Simulation summary

LDA gives MoP (Pnma) an average DOS within approximately ±0.2 eV of the Fermi level of 0.501 states/eV per atom and an energy relative to the WC-type phase of 91.87 meV per atom.
LDA predicts that cubic BaNbO$_3$ has an average DOS within approximately ±0.2 eV of the Fermi level of 0.236 states/eV per atom.
LDA predicts that Ga$_5$N$_4$Sb (Imm2) has an average DOS within approximately ±0.2 eV of the Fermi level of 0.111 states/eV per atom.
WC gives La$_2$YGa (P4/mmm) (using the La$_2$YSn cell parameters) (remark: doubtful) an average DOS within approximately ±0.2 eV of the Fermi level of 1.167 states/eV per atom.
vdW-DF3-opt1 gives Mg$_2$ScZrAu$_2$Cu$_2$ (P$\bar{4}$m2) an average DOS within approximately ±0.2 eV of the Fermi level of 0.607 states/eV per atom.
HSEsol gives MnNbAl (P63/mmc) (remark: doubtful) an average DOS within approximately ±0.2 eV of the Fermi level of 0.485 states/eV per atom.
vdW-DF-cx gives V$_2$WMo$_2$ (R$\bar{3}$m) an average DOS within approximately ±0.2 eV of the Fermi level of 0.583 states/eV per atom.
PBEsol predicts that Mg2ScZn (F-43m) has an average DOS within approximately ±0.2 eV of the Fermi level of 0.452 states/eV per atom, an average v$_F$ of 5.766 10⁵ m/s, a Hill shear modulus of 35.32 GPa, an E$_{Hill}$ of 87.61 GPa, a C$_{11}$ of 80.08 GPa and a C$_{12}$ of 44.28 GPa.
LDA gives Zr$_2$AuB$_2$ (Cmmm) (using the Ti$_2$AuB$_2$ cell parameters) an average DOS within approximately ±0.2 eV of the Fermi level of 0.356 states/eV per atom.
PBEsol predicts that Hf2RuNi (P4/mmm) (on the lattice of Hf2RuRh) has an average DOS within approximately ±0.2 eV of the Fermi level of 0.720 states/eV per atom, an average v$_F$ of 3.896 10⁵ m/s, a direction-averaged Drude plasma frequency of 4.840 eV, a bare in-plane plasma frequency ω$_p$,ab of 4.437 eV, an intraband plasma frequency ω$_p$ (E ∥ c) of 5.559 eV and a (ρλ)_avg over directions of 10.09 10⁻¹⁶ Ω m².
r2SCAN gives ZrPb$_2$ (Cmcm) an average DOS within approximately ±0.2 eV of the Fermi level of 0.355 states/eV per atom.
r2SCAN predicts that Ta$_2$TiSiC$_4$ (P3m1) has an average DOS within approximately ±0.2 eV of the Fermi level of 0.415 states/eV per atom.